Calculated properties

Compound	System	Theory	Remark	log10 of the gas-surface reaction rate per open site in s⁻¹ at 1 Torr and 150 °C, gas phase as the initial state	log10 of the gas-surface reaction rate per open site in s⁻¹ at 1 Torr and 250 °C, gas phase as the initial state	log10 of the gas-surface reaction rate per open site in s⁻¹ at 1 Torr and 350 °C, gas phase as the initial state
a-SiO2 surface, F surface density 4.1 nm⁻²	ligand transfer F* + Al(CH3)3 → CH3* + AlF(CH3)2, which hands CH3 to a top Si atom (originally bonded to 3 O and 1 F), cell area 1.45 nm²	transition-state theory on RPBE//r2SCAN+rVV10	r2SCAN+rVV10 missed its lab check on barriers; one patch of a glass that a learned potential made	-15.4	-12.7	-10.8